First-principles data

crystal	space group	method	largest altermagnetic splitting [eV]	mean altermagnetic splitting [eV]	lead of the best altermagnetic order over the best other [meV per magnetic atom]
FeClF2	P4_2/mnm	r²SCAN+U	0.40	0.059	2.9
CuPd2F6	P21/c	DFT-r2SCAN	0.20	0.047	14.3
Ca2CrNbO6	P2_1/c	r²SCAN+U	0.05	0.012	0.8
MnCN2 (manganese carbodiimide)	I-42d	DFT-r2SCAN	0.13	0.023	17.8
Mn2SeS	P-6m2	r²SCAN+rVV10	1.04	0.216	59.0
TaMo2O6	P4_2nm	r²SCAN+U	0.33	0.077	1.9
orthorhombic lanthanum ferrite	-	r²SCAN+U	0.09	0.012	33.1
MnO2 (manganese dioxide)	P4_2/m	r²SCAN+U	0.19	0.035	8.2